Simulation summary

AgPd2Al5O10H2 (R-3m)
functional: r2SCAN, for the best-conducting or the mean polarisation
remark: above a zero of ε1 at 1.54 eV that is too damped to count
energy of the lowest plasmon for the best-conducting or the mean polarisation: 23.25 eV

NaCd2InS4 (I-42m), (110) facet
functional: r²SCAN
surface energy: 0.48 J/m²

Sc3As2Te (P-3m1)
functional: r2SCAN+rVV10
net moment: 0.00 μB per atom

Y4Ga2O9 (P21/c)
functional: Boltzmann equation in r2SCAN
share of the lattice thermal conductivity that is tunnelling between modes at 300 K by the Boltzmann equation in r2SCAN: 32.00 %
mean width of the phonons, as a share of their frequency, at 300 K by the Boltzmann equation in r2SCAN: 3.80 %
mean lattice thermal conductivity at 300 K by the Boltzmann equation in r2SCAN: 2.17 W/(m K)

Na3NbO4 (C2/c)
functional: r2SCAN+rVV10
shear modulus: 54 GPa
Young's modulus: 134 GPa

CoFe2N3 (Imm2), (101) facet
functional: r²SCAN
surface energy: 1.32 J/m²

MnTiN2 (P2/c)
functional: r²SCAN
largest atomic moment: 3.91 μB
magnetisation: 0.00 T
size of the spin polarisation at Fermi level: 0.00 %
lead of parallel spins over the best other order: -69 meV per magnetic atom

BiCuTe2 (P-3m1)
functional: HSE06
net moment: 0.00 μB per atom

huntite (CaMg3(CO3)4), (10-11) facet
functional: r²SCAN
surface energy: 0.60 J/m²

Hg2GeSe4 (Pc)
functional: r2SCAN+rVV10
computed least direct gap: 0.75 eV
experiment: Hg2GeSe4 (low-temperature tetragonal, I-4): band gap = 1.17 eV

RbTlCdSe3 (Cmcm)
functional: HSE06
computed band gap: 0.66 eV

ZnGeP2 (Pna21)
functional: HSE06
computed least direct gap: 1.98 eV
density: 4.12 g/cm³
energy above competing phases: 9 meV/atom
experiment: ZnGeP2 (I-42d): density = 4.12 g/cm³ (single crystal); ZnGeP2 (chalcopyrite, I-42d): smallest direct gap = 2.34 eV (298 K, at Gamma)